Computed values

formula	symmetry	case	method	remark	result
Cu	Fm-3m	Ta-Ta pair (Ta on Cu's site), 108-site supercell	r²SCAN	this method missed its lab check on indium's pairs in Cu and Ag; the interaction reaches far, so further shells and periodic images may matter	binding energy of the lowest-energy configuration found (positive = attractive) 0.222 eV
SrZrO₃ perovskite (2 Nb_Zr + 1 Sr vacancy per 8 f.u.)	-	most stable configuration found, fully relaxed, P1 symmetry, pseudocubic a ≤ b ≤ c	PBEsol	not checked against measurements; includes local shifts around the defects	average polar displacement of Zr along a 0.005 angstrom; site-averaged Zr polar displacement δ_b 0.010 angstrom; mean Zr polar displacement along the c axis 0.030 angstrom
pristine Pt(111)	-	In atom (in CH3In; bonded to C, and to 3 Pt of the surface) of reacted InMe3 (split into CH3In (on Pt) and 2 × CH3 (on Pt)), adsorbed at a surface density of 0.94 × 10¹⁴ per cm²	PBEsol ΔSCF on r2SCAN+rVV10 geometries	not checked against measurements; other products may be lower	work-function-corrected In 3d5/2 core-level shift relative to In bonded to 3 C in gaseous InMe3 (adsorbate-free surface Φ added) -0.79 eV
silicon	-	Al_{Si}-Al_{Si} pair, net magnetization 1 μB (q = -1), 0 μB (q = -2)	HSE06	the pair isn't bound at some charges; such values missed their lab check	PL FWHM (0 K, hole capture, initial charge -2) 0.17 eV
IrF4 adsorbed on Ir(100)	-	-	optB88-vdW//rev-vdW-DF2	the same calculation in rev-vdW-DF2 missed its lab check	adsorption energy E_ads (negative = bound) -3.15 eV; E_form (ref. Ir(s), HF(g), H₂(g)) 1.30 eV
Mg diffusion along the coincidence interface of Ru(0001) with Ti-terminated TiN(111)	-	matched at 16:13 surface cells, rotated by 13.9°, TiN strained by 0.3% and 0.3%	PBEsol	the same calculation in r2SCAN missed its lab check; an idealized interface	migration energy of the Mg–vacancy pair on Ru sites along [21̄1̄0] 2.40 eV; migration energy of the Mg–vacancy pair on Ru sites along [011̄0] 2.40 eV
O interstitial at the SiO₂/Si₀.₇₅Ge₀.₂₅(110) interface (Si₀.₇₅Ge₀.₂₅ strained to Si)	-	8.7 Å into the Si0.75Ge0.25 from interface 1, bonded to 2 Si at charge 0	HISS	one site in one model; shallow levels aren't counted	lowest-energy charge state over the entire Si₀.₇₅Ge₀.₂₅ bandgap 0.00 e
monoclinic hafnia	#14	S_{O}-S_{O} pair, charge +1, spin 1/2, on the O site with 3 Hf at a mean 2.08 Å and the O site with 3 Hf at a mean 2.08 Å, about C1 symmetry, nucleus: S with 3 Hf at 2.42 to 2.60 Å, 1 S at 2.54 Å and 4 O at 2.60 to 2.78 Å, part of the defect and with the most spin	DD-PBE0 on HSE06 geometries	this charge is never the stable one; the isotropic part lacks core polarization	isotropic ³³S hyperfine constant 22.0 MHz; ³³S anisotropic hf interaction constant b (A_parallel = a_iso + 2b) 53.6 MHz